At the GFN1-xTB (tight binding) level, SiC$_{4}$ [R3m, #160] ((0001)-plane biaxial strain: +2%) shows an atomic volume of 7.9 Å3/atom.
At the SevenNet-0 (machine-learned potential) level, HfZr$_{2}$SiO$_{8}$ [P-4m2, #115] shows an atomic volume of 10.9 Å3/atom.
According to DFT (PBEsol), Y$_{2}$Sc$_{3}$N$_{5}$ [R-3m, #166] has an atomic volume of 12.4 Å3/atom.
At the PET-MAD-S 1.6+D3(BJ) (machine-learned potential) level, W3MoSe4Te4 [Pmm2] shows an atomic volume of 23.4 Å3/atom.
According to MACE-MPA-0 (machine-learned potential), cubic Heusler Mn$_{3}$Ge [Fm-3m, #225] has an atomic volume of 12.0 Å3/atom.
At the vdW-DF-cx level, Ta$_{4}$NBr [P4mm, #99] shows an atomic volume of 16.6 Å3/atom.
At the DFT (PBEsol) level, MnAl4 [Im-3m] shows an atomic volume of 17.3 Å3/atom.
At the DFT (PBE) level, BaPdZnAs$_{2}$ [C2/m, #12] ((001)-plane biaxial strain: +2.4%) shows an atomic volume of 23.5 Å3/atom.
At the DFT (PBEsol) level, K$_{3}$Ta$_{2}$NbO$_{9}$ [P4/mmm, #123] shows an atomic volume of 12.7 Å3/atom.
According to PET-OMAD-S (machine-learned potential), AgGaSSe [P1] (P1 order with 67% unlike pairs) has an atomic volume of 22.5 Å3/atom.
At the PBE+U level, MnSb$_{2}$F$_{8}$ [P2$_{1}$/c, #14] shows an atomic volume of 17.7 Å3/atom.
According to MACE-MPA-0 (machine-learned potential), ordered Al0.5In0.5GaO3 [P-3m1, No. 164] has an atomic volume of 11.0 Å3/atom.